DFT results

1. Al2AsGa4P5 (No. 8), tin-on-gallium substitution (site 1 of 4), 12.5% Sn: PBEsol lattice parameter a 14.46 Å, b 3.933 Å, lattice parameter c 9.260 Å, mean distance between the dopant and its 4 nearest neighbours 2.557 Å, lattice volume change on a per-atom basis 2.431 %
2. Cl9Cs3PbSr2 (No. 164): r2SCAN volume 36.6 A^3/atom
3. monoclinic zirconium(IV) oxide(100), 5.1 Å film: revPBE ionization potential 7.00 eV
4. chalcopyrite CaGeN2(110), 5.7 Å film: PBEsol+D3(BJ) (remark: doubtful: it includes the strain energy of another functional's geometry) surface energy γ 1.83 J/m²